Computed values

crystal, case, theory, remark, result
(2×2)-O_hcp/Ru(0001) at θ_O = 0.25, "surface Ru atom (bonded to O and 9 Ru, and to Cl of the adsorbate; 1.1 Å below the adsorbate-free surface's top heavy atom; one of 6 alike) beside reacted GaCl3 (split into ClGa (on Ru) and 2 × Cl (on Ru)), adsorbate coverage of 0.99 per nm²", RPBE ΔSCF on r2SCAN+rVV10 geometries, "its lab check passed, but had no case like this; other products may be lower", "core-level Ru 3d5/2 binding energy (from the Fermi level, calibrated to one measured line) 280.23 eV; core-level Ru 3d5/2 binding-energy shift (relative to the substrate's own line) 0.24 eV"
pristine RuAl (110) facet, "surface Ru atom (bonded to 6 Al and 4 Ru, and to Cl of the adsorbate; 0.1 Å above the adsorbate-free surface's top heavy atom; one of 2 alike) beside intact adsorbed SiHCl3, adsorbate coverage of 1.00 per nm²", r2SCAN ΔSCF on r2SCAN+rVV10 geometries, "its lab check passed, but had no case like this; its calibration, in a metal, may not carry over; at best metastable, as a reacted form is lower", "core-level Ru 3d5/2 binding energy (from the Fermi level, calibrated to one measured line) 278.68 eV"